Simulation summary

Crystal & Symmetry & Theory & Remark & Result \\
\hline
Pd$_{3}$B & P6$_{3}$22, no. 182 & PET-OMAD-S (machine-learned potential) & - & G$_{Hill}$ 52.54 GPa; Young's modulus E in the Hill approximation 144.6 GPa; single-crystal elastic constant C11 262.6 GPa; single-crystal elastic constant C12 169.6 GPa; single-crystal elastic constant C13 158.3 GPa; single-crystal elastic constant C33 249.1 GPa \\
VTa$_{2}$Na$_{9}$Te$_{12}$ & P3m1, no. 156 & PET-MAD-S 1.6 (machine-learned potential) & - & G$_{Hill}$ 6.67 GPa; Young's modulus E in the Hill approximation 18.12 GPa; maximum zone-centre phonon frequency ω$_{max}$ of the modelled cell 310.7 cm^-1; ν$_{VRH}$ 0.357; longitudinal sound velocity v$_{l}$ (polycrystalline) 2.519 km s⁻¹; polycrystalline transverse sound velocity 1.186 km s⁻¹ \\
In$_{2}$B$_{2}$PAs$_{3}$ & Cm, no. 8 & PET-OMat-S (machine-learned potential) & - & G$_{Hill}$ 38.80 GPa; Young's modulus E in the Hill approximation 99.56 GPa; ν$_{VRH}$ 0.283; Vickers hardness H$_{V}$ from an empirical formula 5.859 GPa; longitudinal sound velocity v$_{l}$ (polycrystalline) 4.947 km s⁻¹; polycrystalline transverse sound velocity 2.722 km s⁻¹ \\
Au$_{5}$Pd$_{6}$Fe & Cmmm, no. 65 & EAM (force field) & - & G$_{Hill}$ 41.51 GPa; Young's modulus E in the Hill approximation 115.6 GPa; ν$_{VRH}$ 0.393; longitudinal sound velocity v$_{l}$ (polycrystalline) 3.947 km s⁻¹; polycrystalline transverse sound velocity 1.657 km s⁻¹; Debye temperature Θ$_{D}$ from the average sound velocity 224.4 K \\
Ga$_{13}$N$_{2}$ & R$\bar{3}$m, no. 166 & PET-OMat-S (machine-learned potential) & - & G$_{Hill}$ 29.56 GPa; Young's modulus E in the Hill approximation 74.89 GPa; single-crystal elastic constant C11 106.7 GPa; single-crystal elastic constant C12 37.41 GPa; single-crystal elastic constant C13 25.80 GPa; single-crystal elastic constant C33 93.14 GPa \\
Cu$_{9}$Ag & Cmmm, no. 65 & SevenNet-0 (machine-learned potential) & - & G$_{Hill}$ 37.66 GPa; Young's modulus E in the Hill approximation 103.4 GPa; ν$_{VRH}$ 0.373; longitudinal sound velocity v$_{l}$ (polycrystalline) 4.518 km s⁻¹; polycrystalline transverse sound velocity 2.035 km s⁻¹; Debye temperature Θ$_{D}$ from the average sound velocity 295.1 K \\
CuAu-ordered InCuS$_{2}$ & P$\bar{4}$m2, no. 115 & PBEsol & - & G$_{Hill}$ 26.43 GPa; Young's modulus E in the Hill approximation 71.10 GPa; single-crystal elastic constant C11 124.1 GPa; single-crystal elastic constant C12 41.70 GPa; single-crystal elastic constant C13 65.01 GPa \\
Cu$_{3}$Ag$_{7}$ & P4/mmm, no. 123 & PET-MAD-S 1.6 (machine-learned potential) & - & G$_{Hill}$ 32.64 GPa; Young's modulus E in the Hill approximation 87.84 GPa; single-crystal elastic constant C11 136.8 GPa; single-crystal elastic constant C12 61.01 GPa; single-crystal elastic constant C13 86.75 GPa; single-crystal elastic constant C33 111.2 GPa \\
orthorhombic perovskite ScYO$_{3}$ & - & PBEsol & - & G$_{Hill}$ 86.20 GPa; Young's modulus E in the Hill approximation 222.4 GPa; ν$_{VRH}$ 0.290; longitudinal sound velocity v$_{l}$ (polycrystalline) 7.625 km s⁻¹; polycrystalline transverse sound velocity 4.148 km s⁻¹; Debye temperature Θ$_{D}$ from the average sound velocity 600.8 K \\
Hg$_{2}$TeO$_{4}$ & P2/c, no. 13 & MACE-MPA-0+D3(BJ) (machine-learned potential) & - & G$_{Hill}$ 7.85 GPa; Young's modulus E in the Hill approximation 21.49 GPa; maximum zone-centre phonon frequency ω$_{max}$ of the modelled cell 770.2 cm^-1; ν$_{VRH}$ 0.370 \\
ZnIrBa$_{2}$O$_{6}$ & Fm$\bar{3}$m, no. 225 & SevenNet-l3i5+D3(BJ) (machine-learned potential) & not the ground state & G$_{Hill}$ 46.09 GPa; Young's modulus E in the Hill approximation 123.5 GPa; single-crystal elastic constant C11 162.4 GPa; single-crystal elastic constant C12 111.1 GPa; single-crystal elastic constant C44 68.25 GPa; ν$_{VRH}$ 0.340 \\
Cr$_{6}$N$_{2}$AsP & I$\bar{4}$2m, no. 121 & r2SCAN & doubtful & G$_{Hill}$ 85.05 GPa; Young's modulus E in the Hill approximation 219.7 GPa; maximum zone-centre phonon frequency ω$_{max}$ of the modelled cell 630.0 cm^-1; Cr$_{3}$NAs–Cr$_{3}$NP mixing energy (I4/mcm endmembers as reference) -0.367 meV per atom; ν$_{VRH}$ 0.291; longitudinal sound velocity v$_{l}$ (polycrystalline) 6.564 km s⁻¹ \\
BaSb2B2O7 & R32 & MACE-MPA-0+D3(BJ) (machine-learned potential) & - & G$_{Hill}$ 31.01 GPa; Young's modulus E in the Hill approximation 82.27 GPa; single-crystal elastic constant C11 144.1 GPa; single-crystal elastic constant C12 69.66 GPa; single-crystal elastic constant C13 49.76 GPa; single-crystal elastic constant C33 102.5 GPa \\
Bi$_{2}$AuAg$_{2}$K$_{2}$Fr & C2/m, no. 12 & r2SCAN & - & G$_{Hill}$ 10.50 GPa; Young's modulus E in the Hill approximation 26.65 GPa; FrK$_{2}$Au$_{3}$Bi$_{2}$–FrK$_{2}$Ag$_{3}$Bi$_{2}$ mixing energy (R$\bar{3}$m endmembers as reference) -6.335 meV per atom; ν$_{VRH}$ 0.269; longitudinal sound velocity v$_{l}$ (polycrystalline) 2.200 km s⁻¹; polycrystalline transverse sound velocity 1.236 km s⁻¹ \\
Rh$_{2}$YCa & P4/mmm, no. 123 & PET-OMat-S (machine-learned potential) & - & G$_{Hill}$ 35.80 GPa; Young's modulus E in the Hill approximation 93.31 GPa; single-crystal elastic constant C11 144.2 GPa; single-crystal elastic constant C12 51.69 GPa; single-crystal elastic constant C13 46.09 GPa; single-crystal elastic constant C33 135.9 GPa \\
In$_{3}$PdIr$_{2}$Mg$_{3}$ & P$\bar{6}$2m, no. 189 & PET-OMat-S (machine-learned potential) & - & G$_{Hill}$ 37.29 GPa; Young's modulus E in the Hill approximation 99.07 GPa; single-crystal elastic constant C11 161.9 GPa; single-crystal elastic constant C12 96.88 GPa; single-crystal elastic constant C13 66.13 GPa; single-crystal elastic constant C33 113.1 GPa \\
In$_{3}$TlSc$_{4}$Se$_{8}$ & R$\bar{3}$m, no. 166 & PBEsol & - & G$_{Hill}$ 28.48 GPa; Young's modulus E in the Hill approximation 71.41 GPa; single-crystal elastic constant C11 85.36 GPa; single-crystal elastic constant C12 23.94 GPa; single-crystal elastic constant C13 31.50 GPa; single-crystal elastic constant C33 91.30 GPa \\
ZnMg$_{3}$Si$_{4}$N$_{8}$ & C2, no. 5 & PET-OMat-S+D3(BJ) (machine-learned potential) & - & G$_{Hill}$ 104.7 GPa; Young's modulus E in the Hill approximation 263.5 GPa; maximum zone-centre phonon frequency ω$_{max}$ of the modelled cell 924.2 cm^-1; ZnSiN$_{2}$–MgSiN$_{2}$ mixing energy (I$\bar{4}$2d endmembers as reference) -1.660 meV per atom; ν$_{VRH}$ 0.258; longitudinal sound velocity v$_{l}$ (polycrystalline) 9.457 km s⁻¹ \\
TlKTe$_{2}$ & I4/mcm, no. 140 & PET-OMat-S (machine-learned potential) & - & G$_{Hill}$ 3.17 GPa; Young's modulus E in the Hill approximation 8.89 GPa; single-crystal elastic constant C11 22.68 GPa; single-crystal elastic constant C12 11.97 GPa; single-crystal elastic constant C13 8.10 GPa; single-crystal elastic constant C33 35.13 GPa \\
Li2AgAsSe3S & Cm & PET-MAD-S 1.6 (machine-learned potential) & - & G$_{Hill}$ 12.42 GPa; Young's modulus E in the Hill approximation 33.29 GPa; maximum zone-centre phonon frequency ω$_{max}$ of the modelled cell 406.2 cm^-1; Li$_{2}$AgAsS$_{4}$–Li$_{2}$AgAsSe$_{4}$ mixing energy (I$\bar{4}$2m endmembers as reference) 1.181 meV per atom; ν$_{VRH}$ 0.340; longitudinal sound velocity v$_{l}$ (polycrystalline) 3.511 km s⁻¹ \\
NiCo$_{3}$Rh$_{2}$ & C2/m, no. 12 & r2SCAN & doubtful & G$_{Hill}$ 108.5 GPa; Young's modulus E in the Hill approximation 280.0 GPa; ν$_{VRH}$ 0.290; longitudinal sound velocity v$_{l}$ (polycrystalline) 6.009 km s⁻¹; polycrystalline transverse sound velocity 3.266 km s⁻¹; Debye temperature Θ$_{D}$ from the average sound velocity 473.7 K \\
BiNb$_{2}$Zr$_{2}$Sb & Cmcm, no. 63 & PET-OMat-S (machine-learned potential) & - & G$_{Hill}$ 24.48 GPa; Young's modulus E in the Hill approximation 68.54 GPa; maximum zone-centre phonon frequency ω$_{max}$ of the modelled cell 239.8 cm^-1; ZrNbSb–ZrNbBi mixing energy (I4/mmm endmembers as reference) 10.90 meV per atom; ν$_{VRH}$ 0.400; longitudinal sound velocity v$_{l}$ (polycrystalline) 4.094 km s⁻¹ \\
NaFeH3 & P63/mmc & PET-OMat-S (machine-learned potential) & - & G$_{Hill}$ 16.80 GPa; Young's modulus E in the Hill approximation 43.15 GPa; single-crystal elastic constant C11 46.22 GPa; single-crystal elastic constant C12 17.91 GPa; single-crystal elastic constant C13 -2.13 GPa; single-crystal elastic constant C33 230.1 GPa \\
GaIn$_{3}$As$_{2}$Sb$_{2}$ & Amm2, no. 38 & PBEsol & - & G$_{Hill}$ 24.55 GPa; Young's modulus E in the Hill approximation 63.31 GPa; ν$_{VRH}$ 0.289; Vickers hardness H$_{V}$ from an empirical formula 3.707 GPa; longitudinal sound velocity v$_{l}$ (polycrystalline) 3.844 km s⁻¹; polycrystalline transverse sound velocity 2.093 km s⁻¹ \\